Simulation summary

## the reaction CH3C(CH)CH* → CH2C(CH)CH* + H* on Si-terminated hexagonal MoSi2(10-11)
rev-vdW-DF2 results
remark: not checked against measurements
reaction energy (each species adsorbed separately): 0.22 eV

## Si(100)-(2×1) slab fully F-capped at the dimers, one F per dimer atom, etch step (*O)2(*SiF)SiF + F(g) → (*O)(*SiF)SiF2 + *O• (F• breaking the Si-O back bond, from the Si side; O inserted in two of its back bonds), 1.18 nm² supercell
r2SCAN+rVV10 results
remark: not checked against measurements; other bonds change too
reaction energy (from the separated reactants to the product): -4.49 eV

## F loss from adsorbed Mo(NH2)F4 to give Mo(NH2)F3* and F* on β-Mo2N(001) with Mo/N termination
RPBE//rev-vdW-DF2 results
remark: this method puts whole depositions too far uphill
reaction energy (each species adsorbed separately): -0.21 eV

## Ir(CH2CHCH2)* + H* → Ir* + CH3CHCH2* on the Si-terminated IrSi(011) surface (lattice parameters b < a < c)
r2SCAN+rVV10//rev-vdW-DF2 results
remark: this method puts whole depositions too far uphill
reaction energy (each species adsorbed separately): 1.09 eV

## ligand-loss step on N/Ti-terminated TiN(100) (Ti(HN(CH3)2)(NH)* → Ti(NH)* + HN(CH3)2*)
RPBE//rev-vdW-DF2 results
remark: this method puts whole depositions too far uphill
reaction energy (each species adsorbed separately): 0.67 eV

## decomposition Si3H8* → SiH3SiH2SiH2* + H* over Ni-terminated δ-Ni2Si(100), indexed with b < a < c
rev-vdW-DF2 results
remark: not checked against measurements; an adsorbate has partly split
reaction energy (each species adsorbed separately): -0.68 eV

## NH* → H* + N* on Ru(10-15)
rev-vdW-DF2 results
remark: not checked against measurements
reaction energy (each species adsorbed separately): -0.24 eV

## SiF(CH3)2(a) → Si(CH3)2(a) + F(a) on the W(110) facet
RPBE//rev-vdW-DF2 results
remark: not checked against measurements
reaction energy (each species adsorbed separately): 0.12 eV

## *CH2NH → *CH2N + *H on NiSi2(111) (Si-terminated)
RPBE//rev-vdW-DF2 results
remark: not checked against measurements
reaction energy (each species adsorbed separately): 0.16 eV

## CCCCC* dissociation into CCCC* and C* on Rh(111)
optB88-vdW//rev-vdW-DF2 results
remark: not checked against measurements
reaction energy (each species adsorbed separately): -0.19 eV

## a-Si:H with C_H = 10 at.% (simulation cell: H12Si108), reaction Si-Si + H2O → Si-OH + H-Si of one molecule with one Si-Si bond, at one 2.43 Å bond picked for a low transition state and for a low product, with the attacked Si bonded to 4 Si, and the leaving Si to 4 Si at angles of 62°, 91° and 119° to the bond
rev-vdW-DF2 on r2SCAN+rVV10 geometries results
remark: the same calculation in r2SCAN+rVV10 missed its lab check on reaction energies; a learned potential made the glass; some cells of the glass have a lower form
reaction energy (from the free gas and the empty glass, negative if favourable): -1.67 eV

## reaction Al(CH3CH(CH2)CH3)3Cl* + ScCp2* → Sc(CH3CH(CH2)CH3)Cp2* + Al(CH3CH(CH2)CH3)2Cl* on Al/Sc-terminated Al3Sc(111)
RPBE//rev-vdW-DF2 results
remark: this method puts whole depositions too far uphill; a pose with a barely broken bond is lower
reaction energy (each species adsorbed separately): 0.05 eV